- monoclinic InGeF₃ (No. 11): r²SCAN+rVV10 mean Bader charge (In) 0.94 e, mean Bader charge (Ge) 1.43 e, mean Bader charge (F) -0.79 e
- orthorhombic HfNbB₃ (No. 63): r2SCAN mean Bader charge (Hf) 1.72 e, mean Bader charge (Nb) 1.07 e, mean Bader charge (B) -0.93 e
- orthorhombic MgZn₃O₄ (No. 31): r2SCAN mean Bader charge (Mg) 1.74 e, mean Bader charge (Zn) 1.27 e, mean Bader charge (O) -1.39 e
- rhombohedral Sr₃Rh₇Cu₂ (No. 166): r2SCAN mean Bader charge (Sr) 1.32 e, mean Bader charge (Rh) -0.57 e, mean Bader charge (Cu) 0.01 e